Calculated properties

compound	case	method	remark	result
gas-phase protolysis of Si(CH3)3(N(CH3)2) by CH3SH to Si(CH3)3(SCH3) + HN(CH3)2	-	ωB97X-D3(BJ)	-	entropy of activation at 298 K with respect to the free reactants (singlet channel, 1 bar standard state) -189.3 J/(mol K); ΔE_ZPE (singlet TS minus separated reactants) 17.0 kJ mol⁻¹
ligand-exchange pathway from MoHF5 + SiH4 to MoH2F4 + SiH3F in the gas phase	-	ωB97X-D3(BJ)	-	entropy of activation at 298 K with respect to the free reactants (singlet channel, 1 bar standard state) -144.3 J/(mol K); ΔE_ZPE (singlet TS minus separated reactants) 7.8 kJ mol⁻¹
gas-phase reaction of ReCl5 with CH3CH(CH3)OH to form Re(CH3CH(CH3)O)Cl4 by proton transfer and HCl elimination	-	ωB97X-D3(BJ)	-	entropy of activation at 298 K and 1 bar relative to the separated reactants on the triplet path -178.1 J/(mol K); change in zero-point energy on going from the free reactants to the triplet transition state -9.8 kJ mol⁻¹
the gas-phase oxidative addition Pt(CH2CHCH2)2 + SiHCl3 → PtH(CH2CHCH2)2(SiCl3)	-	ωB97X-D3(BJ)	-	entropy of activation at 298 K with respect to the free reactants (singlet channel, 1 bar standard state) -172.8 J/(mol K); ΔE_ZPE (singlet TS minus separated reactants) 1.8 kJ mol⁻¹
the gas-phase protolysis Mo((CH3)3CN)2(N(CH3)2)2 + CH3OH → Mo((CH3)3CN)2(N(CH3)2)(CH3O) + HN(CH3)2	-	ωB97X-D3(BJ)	-	entropy of activation at 298 K with respect to the free reactants (singlet channel, 1 bar standard state) -199.3 J/(mol K); ΔE_ZPE (singlet TS minus separated reactants) -0.5 kJ mol⁻¹
gas-phase reaction WOCl4 + HN(CH3)2 → WO(N(CH3)2)Cl3 + HCl	-	ωB97X-D3(BJ)	-	entropy of activation at 298 K with respect to the free reactants (singlet channel, 1 bar standard state) -172.9 J/(mol K); ΔE_ZPE (singlet TS minus separated reactants) -8.4 kJ mol⁻¹
abstraction by O in the gas phase, Al(CH3CH(CH3)O)(CH3)2 + O → Al(CH3C(CH3)O)(CH3)2 + OH	-	ωB97X-D3(BJ)	-	entropy of activation at 298 K and 1 bar relative to the separated reactants on the triplet path -135.0 J/(mol K); change in zero-point energy on going from the free reactants to the triplet transition state -12.1 kJ mol⁻¹
reaction TaBr5(g) + Si2Cl6(g) → Ta(SiCl3)Br4(g) + SiBrCl3(g)	-	ωB97X-D3(BJ)	-	entropy of activation at 298 K with respect to the free reactants (singlet channel, 1 bar standard state) -201.4 J/(mol K); ΔE_ZPE (singlet TS minus separated reactants) 1.3 kJ mol⁻¹
the gas-phase protolysis RhCl3 + H2O2 → Rh(OOH)Cl2 + HCl	-	ωB97X-D3(BJ)	a ground state's spin is unsure	entropy of activation at 298 K with respect to the free reactants (singlet channel, 1 bar standard state) -173.3 J/(mol K); ΔE_ZPE (singlet TS minus separated reactants) -5.3 kJ mol⁻¹
gas-phase reaction of IrCl(CO)3 with CH4 giving the oxidative-addition product IrH(CH3)Cl(CO)3	-	ωB97X-D3(BJ)	-	entropy of activation at 298 K with respect to the free reactants (singlet channel, 1 bar standard state) -130.2 J/(mol K); ΔE_ZPE (singlet TS minus separated reactants) -2.7 kJ mol⁻¹
gas-phase protolysis Ni(CH2CHCH2)Cp + CH3CH2OH → Ni(CH3CH2O)Cp + CH3CHCH2	-	ωB97X-D3(BJ)	-	entropy of activation at 298 K and 1 bar relative to the separated reactants on the triplet path -151.9 J/(mol K); change in zero-point energy on going from the free reactants to the triplet transition state -12.3 kJ mol⁻¹
the gas-phase ligand exchange SiCl2(CH3)2 + Al(CH3)3 → SiCl(CH3)3 + Al(CH3)2Cl	-	ωB97X-D3(BJ)	-	entropy of activation at 298 K with respect to the free reactants (singlet channel, 1 bar standard state) -196.3 J/(mol K); ΔE_ZPE (singlet TS minus separated reactants) 10.5 kJ mol⁻¹
vapor-phase protonolysis of Ir(Me-amd)(CO)2 with HCl, releasing N,N'-dimethylacetamidine (HMe-amd) and leaving IrCl(CO)2	HMe-amd: N,N'-dimethylacetamidine, Me-amd: N,N'-dimethylacetamidinate	ωB97X-D3(BJ)	-	entropy of activation at 298 K with respect to the free reactants (singlet channel, 1 bar standard state) -161.9 J/(mol K); ΔE_ZPE (singlet TS minus separated reactants) 12.5 kJ mol⁻¹
gas-phase conversion of GeCl3NH2 to GeCl2(NH2)2 via protonolysis by NH3 with release of HCl	-	ωB97X-D3(BJ)	-	entropy of activation at 298 K with respect to the free reactants (singlet channel, 1 bar standard state) -162.9 J/(mol K); ΔE_ZPE (singlet TS minus separated reactants) 5.3 kJ mol⁻¹
gas-phase conversion of Si(OCH3)2(OH)2 to Si(OCH3)(OH)3 via protonolysis by H2O with release of CH3OH	-	ωB97X-D3(BJ)	-	entropy of activation at 298 K with respect to the free reactants (singlet channel, 1 bar standard state) -181.7 J/(mol K); ΔE_ZPE (singlet TS minus separated reactants) 8.1 kJ mol⁻¹
gas-phase conversion of TaH2(CH3)Cl2 to TaH3Cl2 via protonolysis by H2 with release of CH4	-	ωB97X-D3(BJ)	-	entropy of activation at 298 K with respect to the free reactants (singlet channel, 1 bar standard state) -123.1 J/(mol K); ΔE_ZPE (singlet TS minus separated reactants) 18.1 kJ mol⁻¹